Computed values

hexagonal LiBaP [#194] / r²SCAN+rVV10 / mass density 3.82 g/cc / energy relative to competing phases -41 meV/atom / cohesive energy (E_coh) 3.58 eV atom⁻¹
orthorhombic YICl2 [#63] / HSE06 / theoretical lowest direct bandgap 3.57 eV / theoretical E_g (with SOC) 3.18 eV
orthorhombic TaAsO4 [#33] / HSE06 / volume 13.3 Å³ per atom
trigonal InGaSe3 [#156] / r²SCAN+rVV10 / volume 25.3 Å³ per atom